First-principles data

| crystal | symmetry | method | calculated VBM–CBM gap [eV] |
|---|---|---|---|
| W2AlNi | Pmm2 | HISS | 0.0 |